DFT results

When a (001) film of VCuAl (about 8 Å thick, with Au for the outermost Cu) is calculated with HSE, the work function is 5.0 eV.